At the LAK level, Na2V3S6Te [P-62m] (+1.12% shear strain between [0001] and [1-100]) shows a DOS within ~0.4 eV of E_F of 0.418 states/eV per atom.

According to r²SCAN+rVV10, B2NSb [P3m1] (at 2 GPa) (remark: doubtful: the average over energy may be far from the value at the Fermi level itself, and can even change the other way) has a DOS within ~0.4 eV of E_F of 0.243 states/eV per atom.

At the GGA-PBE level, S₃TeTi₂ [R-3m] shows a DOS within ~0.4 eV of E_F of 0.326 states/eV per atom.

According to LDA, Co₂LiO₂S₂ [Cm] (remark: doubtful) has a DOS within ~0.4 eV of E_F of 0.560 states/eV per atom.

At the LDA level, pyrite-type palladium diselenide (-0.75% isotropic strain within the (110) plane) shows a DOS within ~0.4 eV of E_F of 0.578 states/eV per atom, an E_strain of 0.956 meV atom⁻¹ and an average in-plane normal stress (+ tensile, − compressive) of -0.993 GPa.

At the LDA level, S₄SnW [P-3m1] (keeping the WReS₄ lattice) shows a DOS within ~0.4 eV of E_F of 0.260 states/eV per atom.

At the GGA-PBEsol level, CoNi4Si10 [Immm] (-2.4% biaxial strain in the (001) plane) shows a DOS within ~0.4 eV of E_F of 0.212 states/eV per atom and an average in-plane normal stress (+ tensile, − compressive) of -7.714 GPa.

At the rev-vdW-DF2 level, HfS₄W [P-3m1] shows a DOS within ~0.4 eV of E_F of 0.119 states/eV per atom.

According to LDA, MoTaTe₄ [P-3m1] (remark: doubtful) has a DOS within ~0.4 eV of E_F of 0.436 states/eV per atom.

At the GGA-PBEsol level, Co₂NiSi₂Ti [Pmc2₁] (+1.5% uniaxial strain parallel to [100]) shows a DOS within ~0.4 eV of E_F of 0.696 states/eV per atom, an E_strain of 1.211 meV atom⁻¹ and a σ (uniaxial, tension positive) of 2.301 GPa.

At the r²SCAN level, B₆La₃Ru₈ [Fmmm] (applied [100]–[001] shear of +3.6%) shows a DOS within ~0.4 eV of E_F of 0.635 states/eV per atom, an E_strain of 3.867 meV atom⁻¹ and a shear stress of 2.737 GPa.

At the GFN1-xTB (tight binding) level, Mo₂S₈VW [Pmm2] (+1.5% isotropic strain within the (001) plane) shows a DOS within ~0.4 eV of E_F of 0.457 states/eV per atom, an E_strain of 2.955 meV atom⁻¹ and an average in-plane normal stress (+ tensile, − compressive) of 1.677 GPa.